DFT results

Mn7F16 in R-3
functional: r2SCAN+U
closest Mn–F contact distance: 1.85 angstrom

C10H7F2MnO2 in P-1
functional: r2SCAN+rVV10
closest H–C contact distance: 1.08 angstrom
closest C–O contact distance: 1.16 angstrom
closest C–C contact distance: 1.30 angstrom
closest C–F contact distance: 1.34 angstrom
closest Mn–C contact distance: 1.76 angstrom

C7H5BiMoO2 in C2/c
functional: r2SCAN+rVV10
closest H–C contact distance: 1.08 angstrom
closest C–O contact distance: 1.16 angstrom
closest Mo–C contact distance: 1.96 angstrom
closest Bi–Bi contact distance: 2.86 angstrom

Rh5CoFe6 in Immm
functional: r2SCAN
closest Fe–Co contact distance: 2.52 angstrom
closest Fe–Rh contact distance: 2.55 angstrom

Pt12Pd3Ni in P4/mmm
functional: r2SCAN
closest Ni–Pt contact distance: 2.70 angstrom
closest Pt–Pt contact distance: 2.70 angstrom
closest Pd–Pt contact distance: 2.76 angstrom

Au2CuF12 in C2/c
functional: r2SCAN
closest Au–F contact distance: 1.88 angstrom
closest Cu–F contact distance: 1.92 angstrom

La3TaN4 in Pmn21
functional: r2SCAN
closest Ta–N contact distance: 1.93 angstrom
closest La–N contact distance: 2.40 angstrom

SnPtS4 in C2/m
functional: r2SCAN+rVV10
closest Pt–S contact distance: 2.39 angstrom
closest Sn–S contact distance: 2.55 angstrom

Al3GaBa in I4mm
functional: r2SCAN
closest Ga–Al contact distance: 2.66 angstrom
closest Ba–Ga contact distance: 3.46 angstrom

Co2Mg3Nd4 in P2/m
functional: r2SCAN
closest Co–Co contact distance: 2.34 angstrom
closest Nd–Co contact distance: 2.82 angstrom
closest Mg–Co contact distance: 3.13 angstrom
closest Mg–Mg contact distance: 3.16 angstrom

Rb3PbCu2F9 in P-3m1
functional: r2SCAN
closest Cu–F contact distance: 2.01 angstrom
closest Pb–F contact distance: 2.38 angstrom
closest Rb–F contact distance: 2.94 angstrom

Fe3VTa4 in Pmmm
functional: r2SCAN
closest Ta–Fe contact distance: 2.64 angstrom
closest Ta–V contact distance: 2.66 angstrom